## FeC₄N₆ (P4₂/mnm, No. 136)
PET-OMat-S+D3(BJ) (machine-learned potential) results
formation energy: 0.22 eV per atom

## Sn₂MoHfS₈ (C2/m, No. 12)
PBEsol results
formation energy: -0.69 eV per atom

## In₅As₃S₃ (Pmm2, No. 25)
PET-MAD-S 1.6 (machine-learned potential) results
formation energy: -0.52 eV per atom

## InCdSb (R3m)
PET-OMAD-S (machine-learned potential) results
formation energy: 0.04 eV per atom

## Bi₂Al₂Se₅ (P3̄m1, No. 164)
rev-vdW-DF2 results
formation energy: -0.47 eV per atom

## Ga5Al3N4Sb4 (R3m)
r2SCAN results
formation energy: -0.24 eV per atom

## TlGaAl3O8 (Cm)
WC results
remark: doubtful: it includes the strain energy of another functional's geometry
formation energy: -2.13 eV per atom

## Hf4Zn2In5 (P2/m)
LDA results
remark: doubtful: it includes the strain energy of another functional's geometry
formation energy: -0.24 eV per atom